We ran r²SCAN on the La0.6Si0.4O1.7/4H-SiC interface (remark: a learned potential made the glass) and found that its gate insulator density ρ_ins is 4.93 g/cm^3 and its insulator's high-frequency relative permittivity ε_∞ is 3.39.

When BiScHf2O8 (bismuth scandium hafnium oxide) (Imm2) is calculated with r²SCAN, the magnetization M is 0.00 μB/atom.

We ran r2SCAN+rVV10 on cubic ZnTe(100) covered by trigonal MgCl2(0001), coincidence cell 2 and found that its work of separation is 0.178 J/m2, its minimum distance across the interface d_min is 3.31 angstrom and its dipole-induced potential shift at the interface is -0.215 eV.

When cubic CeO2(111) covered by tetragonal In(101) is calculated with r2SCAN+rVV10 (remark: this method failed a lab check: work of separation), the work of separation is 0.881 J/m2.

When orthorhombic AlGaN2(010) [wurtzite (10-10)] covered by hexagonal Mg(10-10) is calculated with r2SCAN+rVV10 (remark: this method failed a lab check: work of separation), the work of separation is 2.25 J/m2.

We ran r2SCAN+rVV10 with HSE06 band edges on the cubic Mo(110)/cubic SrTiO3(110) interface (remark: this method failed a lab check: a barrier's change between two metals on one substrate) and found that its barrier height Φ_Bn is 0.141 eV and its barrier height Φ_Bp is 3.19 eV.

We ran HSE06 + SOC on the Si0.5Ge0.5/Si0.65625Ge0.34375 heterojunction on Si(001) and found that its electron barrier from Si0.5Ge0.5 into Si0.65625Ge0.34375 is -0.0650 eV, its hole barrier from Si0.5Ge0.5 into Si0.65625Ge0.34375 is 0.160 eV, its calculated energy gap of Si0.5Ge0.5 is 0.781 eV and its calculated energy gap of Si0.65625Ge0.34375 is 0.875 eV.

When Y2Hf2Cu2O (yttrium hafnium copper oxide) (I4/mmm) is calculated with r²SCAN, the ρ_calc is 8.49 g/cm^3, the energy above the convex hull of competing phases is 58 meV/atom, the cohesive energy is 5.51 eV/atom and the N(E_F) is 0.12 per eV per atom.

We ran r2SCAN+rVV10 on cubic NaF(100) covered by tetragonal TiAlN2(001) [rock salt (100)] and found that its minimum distance across the interface d_min is 2.39 angstrom and its dipole-induced potential shift at the interface is 0.910 eV.

When Pt(001) in contact with LiF(110) (rock salt type) is calculated with r2SCAN+rVV10 with HSE06 band edges, the barrier height Φ_Bn is 7.05 eV.

We ran HSE06 + SOC on the In0.8125Ga0.1875As/Al0.625Ga0.375As0.6875Sb0.3125 heterojunction on In0.375Ga0.625As(001) and found that its electron barrier from In0.8125Ga0.1875As into Al0.625Ga0.375As0.6875Sb0.3125 is 1.06 eV, its hole barrier from In0.8125Ga0.1875As into Al0.625Ga0.375As0.6875Sb0.3125 is 0.103 eV, its calculated energy gap of In0.8125Ga0.1875As is 0.438 eV and its calculated energy gap of Al0.625Ga0.375As0.6875Sb0.3125 is 1.61 eV.

When Nb6CN2 (P312) is calculated with r2SCAN+rVV10, the V/N is 13.6 Å³/atom.

We ran r2SCAN+rVV10 on hexagonal BN(0001) covered by hexagonal Tl(0001) and found that its minimum distance across the interface d_min is 3.61 angstrom and its dipole-induced potential shift at the interface is 0.461 eV.

When greenockite (cadmium monosulfide) is calculated with HSE, the HSE06 minimum same-k energy spacing from the lowest conduction band to the next near the conduction band minimum (up to 5 eV) is 1.55 eV.

When monolayer WSSe (Se side down) on In(101) is calculated with r2SCAN+rVV10, the unrelaxed work of separation W_sep is 0.392 J/m2, the interlayer spacing at the contact is 3.35 angstrom, the work function Φ of the contact is 3.90 eV and the ΔE_vac on adding the sheet is 0.788 eV.

We ran r2SCAN+rVV10 with HSE06 band edges on the cubic Mg2Si(110)/rhombohedral CaCN2(01-12) heterointerface and found that its hole barrier from Mg2Si into CaCN2 is 2.53 eV and its electron barrier from CaCN2 into Mg2Si is -1.79 eV.

When the trigonal ThCu2P2(10-11)/tetragonal Ag2ZnSnS4(001) heterointerface is calculated with r2SCAN+rVV10 with HSE06 band edges, the hole barrier from ThCu2P2 into Ag2ZnSnS4 is 1.11 eV and the electron barrier from Ag2ZnSnS4 into ThCu2P2 is 0.137 eV.

We ran GGA-PBEsol on TaCoSi (tantalum cobalt silicide) (Pnma) and found that its modulus of elasticity in shear is 144 GPa and its Young's modulus is 362 GPa.

We ran r2SCAN+rVV10 with HSE06 band edges on the cubic ZnSe(110)/cubic K3OI(100) heterointerface and found that its hole barrier from ZnSe into K3OI is -1.13 eV and its electron barrier from K3OI into ZnSe is -1.14 eV.

When I41/a SrWO4(001) on I-42m Cu2ZnGeS4(001) is calculated with r2SCAN+rVV10, the work of separation is 0.668 J/m2, the minimum distance across the interface d_min is 2.21 angstrom and the dipole-induced potential shift at the interface is -0.686 eV.

We ran r2SCAN+rVV10 on TiO2(100) (P42/mnm) covered by cubic Ag(111) (remark: this method failed a lab check: work of separation) and found that its work of separation is 0.582 J/m2.

We ran r2SCAN+rVV10 on Fm-3m SrO(100) on I4/mmm SrO2(001) and found that its work of separation is 1.01 J/m2, its minimum distance across the interface d_min is 2.41 angstrom and its dipole-induced potential shift at the interface is -1.00 eV.

When Fm-3m NaF(100) on P-3m1 MgO2H2(0001), fit 2 is calculated with r2SCAN+rVV10 with HSE06 band edges, the hole barrier from NaF into MgO2H2 is -2.09 eV and the electron barrier from MgO2H2 into NaF is 0.202 eV.

When P-3m1 Ag2F(10-10) on Pnma MoO3(100) is calculated with r2SCAN+rVV10 (remark: this method failed a lab check: work of separation), the work of separation is 0.570 J/m2.